We ran RPBE//rev-vdW-DF2 on the surface reaction cyclo[C(CH2CH3)CH2CH2CH2CH](ads) → cyclo[C(CH2CH3)CH2CH2CHCH](ads) + H(ads) on Ir(111) (remark: not checked against measurements) and found that its ΔE of reaction with adsorbates at infinite separation is -0.20 eV.